Simulation summary

formula & symmetry & system & theory & remark & result & experiment \\
\hline
ordered In0.25Ga0.75Te0.25Se0.75 & P3m1 & shear strain of +2.4% between the [1-100] and [11-20] directions & MACE-MPA-0+D3(BJ) (machine-learned potential) & without LO-TO splitting & top zone-centre optical mode 271 cm^-1 & - \\
CoCu & P-6m2 & - & PBEsol & - & formation enthalpy 0.16 eV atom⁻¹ & - \\
CdSnHg2Se4 & Pmmm & (001)-plane biaxial strain: -4.5% & PBEsol & - & V/N 22.6 Å^3/atom & - \\
ordered CuIn0.5Ga0.5Se2 & I-4 & - & HSE06 & - & calculated VBM–CBM gap 1.06 eV & - \\
ScGa3O6 & R3 & +1.5% axial strain in the [11-20] direction & GFN1-xTB (tight binding) & - & V/N 10.1 Å^3/atom & - \\
SrCa2CO & P3m1 & - & PBE & - & density of states N(E) averaged over approximately EF ± 0.2 eV 0.896 states/eV per atom & - \\
CdSb4 & P21/c & - & revTPSS & - & density of states N(E) averaged over approximately EF ± 0.4 eV 0.214 states/eV per atom & - \\
CoNi3Si4 & Pmc21 & +1.6% biaxial strain in the (001) plane & GFN1-xTB (tight binding) & doubtful: it relaxed to a cell whose proportions differ from the given one's by over 8% & E_strain 2.889 meV/atom; mean biaxial stress (tension positive) 1.765 GPa & - \\
PtCuAl & P3m1 & fixed CoCuAl cell & PBEsol & - & density of states N(E) averaged over approximately EF ± 0.2 eV 0.442 states/eV per atom; ħω_p (directional average) 7.780 eV; free-carrier plasma energy in the ab plane 7.369 eV; unscreened plasma frequency along c 8.544 eV; ⟨ρλ⟩ (orientational average) 7.006 10⁻¹⁶ Ω m²; resistivity–mean free path product in the basal plane 7.146 10⁻¹⁶ Ω m² & - \\
RhCo & P-6m2 & - & PBEsol & - & V/N 12.2 Å^3/atom & - \\
V2O5 & Pbam & - & PBEsol & - & unit-cell parameter a 5.152 Å; cell parameter along the b axis 11.68 Å; c-axis lattice parameter 3.237 Å; density 3.102 g cm⁻³; mean nearest-neighbor separation 1.697 Å & V2O5 (Pmmn): density 3.357 g/cm³ \\
PbHg2STe2 & P3m1 & - & MACE-MPA-0 (machine-learned potential) & - & formation enthalpy -0.15 eV atom⁻¹ & - \\
YSc2InN4 & Pmmm & +3% biaxial (100) strain at constant perpendicular cell length & PBEsol & - & electron effective mass m* 0.28 mₑ & - \\
HfMoN2 & P-6m2 & - & MACE-MPA-0 (machine-learned potential) & doubtful: it relaxed to a cell whose proportions differ from the given one's by over 8% & V/N 10.9 Å^3/atom & - \\
Pb2OTe & R-3m & - & PBE & - & formation enthalpy -0.55 eV atom⁻¹ & - \\
HfNb2V3N6 & P3m1 & +2% axial strain in the [11-20] direction & PBE & - & average strain perpendicular to the loading direction -0.442 % & - \\
InAlO3 & C2/m & +3% uniaxial strain along [001] & PBEsol & - & electron effective mass m* 0.28 mₑ & - \\
MnFe2PtB2 & Cmm2 & - & PBE & - & density of states N(E) averaged over approximately EF ± 0.4 eV 0.742 states/eV per atom; spin polarisation near the Fermi level -5.83 %; highest spin magnetic moment among all atomic sites 2.139 μB & - \\
Ga3AlN3Sb & Pmm2 & - & PET-OMAD-S (machine-learned potential) & - & formation enthalpy -0.37 eV atom⁻¹ & - \\
ordered Na0.5Li0.5Ta0.5Nb0.5O3 & R3 & +1.5% biaxial (0001) strain at constant perpendicular cell length & vdW-DF-cx & - & hole conductivity effective mass (directional harmonic mean) 2.639 mₑ; E_strain 4.265 meV/atom; mean biaxial stress (tension positive) 3.742 GPa & - \\
ordered Sn0.5Si1.5GeC & Cmm2 & - & PET-MAD-S 1.6 (machine-learned potential) & doubtful: it relaxed to a cell whose proportions differ from the given one's by over 8% & formation enthalpy 0.39 eV atom⁻¹ & - \\
ordered Li2Ge0.5Si0.5P2 & Amm2 & - & SevenNet-l3i5 (machine-learned potential) & doubtful: it relaxed to a cell whose proportions differ from the given one's by over 8% & formation enthalpy -0.17 eV atom⁻¹ & - \\
CaPbHf2O6 & Amm2 & at 2.5 GPa & PBEsol & - & V/N 13.1 Å^3/atom & - \\
ordered In0.5Ga0.5P0.5Sb0.5 & Pmm2 & - & PBEsol & - & formation enthalpy -0.12 eV atom⁻¹ & - \\
stannite Cu2HgGeS4 & I-42m & +2.25% uniaxial strain along [110], other dimensions held & SevenNet-0+D3(BJ) (machine-learned potential) & - & E_strain 3.574 meV/atom; longitudinal stress in uniaxial tension (+) or compression (−) 2.558 GPa & - \\
ordered KCl0.5Br0.5 & R-3m & ε = +3% along [11-20], all other strain components zero & SevenNet-l3i5+D3(BJ) (machine-learned potential) & - & E_strain 2.441 meV/atom; longitudinal stress in uniaxial tension (+) or compression (−) 0.762 GPa & - \\
Zr2Ge2PI & P4mm & - & PBEsol & doubtful & density of states N(E) averaged over approximately EF ± 0.2 eV 0.217 states/eV per atom & - \\
HfO2 & C2/m & +1.6% biaxial (100) strain at constant perpendicular cell length & PBE & - & E_strain 8.479 meV/atom; mean biaxial stress (tension positive) 5.908 GPa & - \\
ordered W0.25Mo0.75S1.5Se0.5 & P3m1 & - & PET-OMAD-S+D3(BJ) (machine-learned potential) & - & V/N 16.9 Å^3/atom & - \\
MnMoN2 & P-6m2 & (11-20)-plane biaxial strain: -1% & PBEsol & - & unit-cell parameter a 2.800 Å; c-axis lattice parameter 10.40 Å; density 8.349 g cm⁻³; mean nearest-neighbor separation 2.051 Å; shortest N nearest-neighbour distance 2.022 Å; longest N bond length in the first coordination shell 2.130 Å & - \\
ordered Hf0.5Ti0.5SeTe & - & two-dimensional structure & r2SCAN & - & density of states N(E) averaged over approximately EF ± 0.2 eV 0.235 states/eV per atom & - \\
Cd5S3SeTe & Imm2 & - & PBE & - & calculated direct band gap 0.453 eV & - \\